First-principles data

Ag4Zn2Si2Se3S5 in P1; PBEsol+U (remark: doubtful: it includes the strain energy of another functional's geometry); mixing enthalpy with respect to Pc Ag₂ZnSiS₄ and Pc Ag₂ZnSiSe₄: 0.390 meV per atom